First-principles data

Formula & Space group & Method & Result \\
\hline
Mg$_{3}$ZnO$_{4}$ & Pm$\bar{3}$m, #221 & r2SCAN & elastic shear modulus 120 GPa; tensile modulus 293 GPa \\
KNi3Ge2 & P63/mmc & r2SCAN & density 5.61 g/cm3; ΔE vs. competing phases 41 meV atom⁻¹; cohesive energy of the solid 3.98 eV atom⁻¹; N(E$_{F}$) 0.50 per eV per atom \\
Cs$_{4}$ZrTe$_{4}$ & C2/c, #15 & r²SCAN+rVV10 & bulk modulus B 13 GPa \\
monoclinic Lu$_{4}$Al$_{2}$O$_{9}$ & - & HSE06 & net magnetization 0.00 μB/atom \\